Simulation summary

r²SCAN+rVV10 gives the band of the rock of CH3 bonded to N (mixed with the antisymmetric deformation of CH3 bonded to N; the highest in wavenumber of 3 such; one mode per cell) at the reacting site after the step O-H* + SiMe2(NMe2)2 → O-SiMe2(NMe2)* + HNMe2 on OH-terminated α-Al2O3(0001) with 15.3 bridging OH nm⁻² (cell covering 1.4 square nanometres) (remark: not checked against measurements; the product may have lower forms) a surface-normal component of the infrared intensity per cell of 4.7 km/mol.
LAK on r²SCAN geometries predicts that a Ga atom (bonded to 5 O; 3.66 Å from the defect) at interstitial H (charge +1; as a hydroxyl; nearest metals Zn at 2.2 Å, In at 2.6 Å, Ga at 2.7 Å, In at 2.8 Å and Ga at 2.9 Å) in am-InGaZnO4 (remark: such values missed their lab check; a learned potential made the glass) has a ⁷¹Ga quadrupole coupling constant (C_Q) of 18.5 MHz.
scalar-relativistic r²SCAN gives an isolated pair of neutral Mn and In atoms (lowest electronic state found) a ΔE from the lowest to the next-lowest electronic configuration found at R = 2.6 Å of 0.41 eV.
DFT-PBEsol predicts that a coherent rutile TiO2/GeO2 multilayer with periodic (101) stacking (1 + 1 cation planes per period, cell relaxed to zero stress, P21/c) (remark: not checked against measurements) has a lowest zone-center optical phonon frequency of the 24-atom cell without LO-TO splitting of 28 1/cm and a highest Γ-point optical phonon frequency (24-atom cell, without LO-TO splitting) of 794 1/cm.
DFT-r2SCAN predicts that SiC (F-43m, cubic) (fully relaxed (111)[11-2] shear deformation) has a strain along the plane normal under 1.4% shear of 0.0 %, a strain along the plane normal under 3.5% shear of 0.0 %, a strain along the plane normal under 7% shear of 0.1 %, a strain along the plane normal under 10.5% shear of 0.1 %, a strain along the plane normal under 14% shear of 0.1 % and a strain along the plane normal under 17.5% shear of 0.0 %.
ωB97M-V/SMD//B3LYP-D4 gives the aqueous cleavage of the Si-N bond of Si(NH2)(OH)2-NHSiH3 (a cluster model of silicon nitride) by acid hydrolysis with H3O⁺ (3 further explicit waters, etchant at 1 mol/L, associative path) (remark: this method missed its lab check; ωB97M-V's Si-N barriers are far below those from measured etch rates) a gas-phase ΔEel part of the activation Gibbs energy at 25 °C of 28.7 kJ/mol, an implicit solvation contribution to the free energy barrier at 25 °C of -18.1 kJ/mol, a vibrational zero-point term in the activation Gibbs energy at T = 25 °C of 0.1 kJ/mol, a thermal contribution to the activation enthalpy (excluding zero-point energy) at 25 °C of -6.2 kJ/mol and a −TΔS contribution to ΔG‡ at 25 °C of 14.6 kJ/mol.
DFT-r2SCAN gives Cl in place of an interfacial Al atom in the Al3Sc(111)/Ru(0001) coincidence cell (one impurity atom per 0.87 nm², near-coincidence match of 3:13 surface cells, in-plane rotation 16.1°, misfit accommodated by straining the ruthenium 2.7% and 2.7%) (remark: this method missed its lab check; an idealized interface, with no sites tried inside the Ru; the two sides sheared, so it depends on the coverage; the conductor would break within itself first) a change in ideal work of separation per segregant atom, Rice-Wang thermodynamic model, segregant on the Al3Sc fracture surface (negative if embrittling) of -2.27 eV and a change in interfacial work of separation ΔW_sep per area, solute on the Al3Sc side after fracture of -0.42 J/m2.
DFT-r2SCAN gives Hg_Hf in monoclinic HfO2 (net magnetization 1 μB (q = +1), 0 μB (q = 0)) (remark: such energies were too low in their lab check) a vertical photoluminescence energy for electron capture at charge +1 of 2.97 eV.
r²SCAN on HSE06 geometries predicts that As_O in monoclinic ZrO2 (P2_1/c, monoclinic) (charge +2, spin 1/2, on the O site with 3 Zr at a mean 2.09 Å, about C1 symmetry, nucleus: Zr with 6 O at 2.05 to 2.21 Å and 1 As at 2.58 Å, 2.58 Å from the atom with the most spin) (remark: this charge is never the stable one; the sign means little, as η is near 1) has a quadrupole interaction constant eQV_zz/h for zirconium-91 of 39.8 MHz.
harmonic transition-state theory on RPBE//rev-vdW-DF2 gives the reaction Al(CH3CH(CH2)CH3)(Cp)* → Al(Cp)* + CH3CH(CH2)CH3* on Al-terminated RuAl(100) (remark: the saddle has no imaginary mode on a rigid slab) a log₁₀ of the forward rate constant kf (s⁻¹) at 200 °C of 8.0, a log₁₀ of the forward rate constant kf (s⁻¹) at 300 °C of 9.0, a log₁₀ of the forward rate constant kf (s⁻¹) at 400 °C of 9.7 and a base-10 logarithm of the per-site reverse rate constant in s⁻¹ at 300 °C and unit coverages of 5.4.
HSE06 on r²SCAN+rVV10 geometries gives zinc blende GaN with Si on 12.5% of the cation sites and compensating vacancies on 4.17% of the cation sites (stress-free, one quasi-random Ga40Si6N48 cell) (remark: this method missed its lab check) a calculated bandgap energy (counting any defect levels) of 2.50 eV.
PBEsol ΔSCF on r²SCAN geometries gives a vacancy of O next to a vacancy of Si in ZrSiO4 (I41/amd) (charge -2, atom: O with 2 Zr at 1.97 to 1.98 Å, 1.8 Å from the defect) (remark: such values missed their lab check) a binding-energy shift of the O 1s photoemission peak from its position in the defect-free material of -2.25 eV.